When the reaction SiH(NMe2)3 → SiH(NMe2)2* + NMe2* (dissociative adsorption) on Si(100)-p(2×2), bare, with buckled dimers (1.18 nm² supercell) is calculated with r2SCAN+rVV10, the outward dipole moment of the cell at the transition state relative to the unreacted surface is 1.16 e Å and the Hirshfeld charge on the reacting N atom in the transition state is -0.10 e. When a Si atom (bonded to 3 Si at 2.37 to 2.38 Å; 0.0 Å from the defect's centre; 1.2 Å into the Si from the interface) at a Si dangling bond (backed by three Si, a centre of the Pb family) (charge -1; 1.2 Å into the Si from the interface) in a stack of SiO2-covered Si(111) (model #2) is calculated with HSE06 ΔSCF (remark: atoms' shifts narrowly missed their lab check; one small model of the interface; the frozen core made Si's shifts 12% too large in test molecules), the ΔE_B(Si 2p) referenced to the mean E_B inside the Si without the defect is -1.41 eV. When the recoil ejection of HfCl3 from the surface of monoclinic HfO2(-111), starting from the bare surface, with 2 Cl put in place of O at 5.3 per nm² (T = 0 K, supercell area 1.31 nm², one trajectory following a 1.694 eV outward normal recoil of the whole HfCl3 species, with its Hf atom 1.59 Å deeper than the topmost atom and 3 Hf–Cl bonds to the surface) is calculated with r2SCAN molecular dynamics (remark: may be off, as the trajectory didn't conserve energy well), the potential energy gained by the system at time 53.04 fs is 0.58 eV, the potential energy gained by the system at time 155.04 fs is 1.11 eV, the potential energy gained by the system at time 371.03 fs is 1.17 eV and the potential energy gained by the system at time 572.03 fs is 1.10 eV. When W at the Hf position adjacent to a H interstitial in HfZrO4 [Pc] (polar orthorhombic phase, Hf and Zr in alternate (001) planes, charge 0, C1 symmetry, local vibrational mode: the 2nd highest of 3) is calculated with HSE06 at r2SCAN's lattice, the mode frequency (harmonic) is 1293 cm-1. We ran r2SCAN+rVV10 on a shorted capacitor of polar (Pca21) Hf0.5Zr0.5O2 (001) on Ti-ended TiN(111) and under RuAl(110) (8 cation planes thick, ordered alloy, rock-salt TiN and CsCl-type RuAl strained to fit the film, abrupt single-domain model, polarization counted from cubic fluorite, polarized away from the top interface, at the interface that the polarization points away from) (remark: not checked against measurements; the film became distorted at an interface) and found that its surface density of contacts between the film's Zr and the electrode's Al is 2.5 per nm², its shortest contact distance between film Zr and electrode Al atoms is 2.93 Å, its average Zr–Al contact length (Zr in the film, Al in the electrode) is 2.95 Å, its surface density of contacts between the film's Hf and the electrode's Al is 5.0 per nm², its shortest contact distance between film Hf and electrode Al atoms is 3.06 Å and its average Hf–Al contact length (Hf in the film, Al in the electrode) is 3.22 Å. When W at the Al position in wurtzite AlN [P6_3mc] (charge 0, spin 3/2, about Cs symmetry, nucleus: W with 4 N at 2.00 to 2.18 Å, part of the defect and with the most spin) is calculated with r2SCAN on HSE06 geometries (remark: transition-metal guests' couplings missed their lab check; the ground state is unsure; the orbital term is left out, and may be large; the isotropic part lacks core polarization; in a test radical the isotropic part was over 25% off the all-electron value), the anisotropic ¹⁸³W hyperfine coupling constant b (A∥ = a + 2b) is 16.2 MHz. When gaseous Mo(C2H4)(CO) (name: carbonyl(ethylene)molybdenum) is calculated with binary-encounter-Bethe (BEB) theory on G0W0 levels//ωB97X-D3(BJ) (remark: not checked against measurements; a ground state's spin is unsure), the total ionisation cross section σ_ion for 8 eV electrons is 0.339 Å², the total ionisation cross section σ_ion for 10 eV electrons is 1.64 Å², the total ionisation cross section σ_ion for 12 eV electrons is 3.06 Å², the total ionisation cross section σ_ion for 15 eV electrons is 5.07 Å², the total ionisation cross section σ_ion for 20 eV electrons is 8.41 Å² and the total ionisation cross section σ_ion for 30 eV electrons is 12.9 Å². We ran HSE06 on r2SCAN geometries on an In atom (neighbours O at 2.04, 2.04 and 2.15 Å; nearest metal Zn at 3.13 Å; 2.71 Å from the defect) with the most spin in its sphere at an O vacancy holding one H (charge 0; as H on metal; the missing O was bonded to 4 In; nearest metals In at 1.8 Å, In at 2.4 Å, In at 2.7 Å, In at 2.7 Å and Zn at 3.4 Å) in amorphous In-Zn oxide (In:Zn = 5:1) (remark: not checked against measurements; a learned potential made the glass; it may ionize in a larger cell; this method's Ga and In couplings were 30 to 70% too small in two measured radicals; the isotropic part lacks core polarization; this form is never the stable one in HSE06) and found that its a_iso(¹¹⁵In) is 3611 MHz, its smallest-magnitude principal value of the ¹¹⁵In hyperfine tensor is 3511 MHz, its second-strongest principal hyperfine coupling to the indium-115 nucleus is 3512 MHz and its ¹¹⁵In A-tensor principal value (largest by absolute value) is 3811 MHz. We ran DFT (PBEsol) on the band of the N-H stretch of hydrogen-bonded NH bonded to two Si (the higher in wavenumber of 2 such; one mode per cell) at the reacting site after the step N-H* + SiHCl3 → N-SiHCl2* + HCl on NH2/NH-terminated β-Si3N4(0001) (6.0 NH2 nm⁻², 6.0 NH nm⁻²) (cell area 1.5 nm²) (remark: the product may have lower forms) and found that its d_avg of the bonds involved in the stretching mode is 1.045 Å. When gaseous Cu(acac)(thf) (name: (acetylacetonato)(tetrahydrofuran)copper) is calculated with G0W0@ωB97X-D3(BJ)//ωB97X-D3(BJ) (remark: not checked against measurements), the BE of occupied level 25 (levels counted from the highest, degeneracies grouped) is 18.5 eV, the BE of occupied level 26 (levels counted from the highest, degeneracies grouped) is 20.4 eV, the BE of occupied level 27 (levels counted from the highest, degeneracies grouped) is 20.5 eV, the BE of occupied level 28 (levels counted from the highest, degeneracies grouped) is 21.8 eV, the BE of occupied level 29 (levels counted from the highest, degeneracies grouped) is 23.2 eV and the BE of occupied level 30 (levels counted from the highest, degeneracies grouped) is 23.8 eV. We ran r2SCAN+rVV10//rev-vdW-DF2 on gaseous In2(C5H9O2)2(C4H9)4 in the saturated vapor over solid In2(C5H9O2)2(C4H9)4 (C5H9O2 has SMILES [O-]CC1CCCO1, C4H9 has SMILES [CH2-]C(C)C) (molecular solid of P-1 symmetry, primitive cell containing 1 formula unit, packing assumed from the corresponding aluminum compound) (remark: the same calculation in rev-vdW-DF2 missed its lab check on differences between like compounds; melting and decomposition are ignored) and found that its mole fraction at the temperature giving a vapor pressure of 1 Torr is 0.99. We ran harmonic transition-state theory on r2SCAN+rVV10//rev-vdW-DF2 on CH3OH(a) → CH3(a) + OH(a), HfN(100), Hf/N termination (remark: the same calculation in rev-vdW-DF2 missed its lab check on barriers) and found that its log₁₀ of the forward rate constant k_f (s⁻¹) at 200 °C is 6.0, its log₁₀ of the forward rate constant k_f (s⁻¹) at 300 °C is 7.3, its log₁₀ of the forward rate constant k_f (s⁻¹) at 400 °C is 8.3, its log10 k_b (s⁻¹ per site, unit coverages) at 300 °C is -16.9 and its log10 of the fraction of gas-phase collisions with the surface that lead to reaction at 300 °C is -0.4.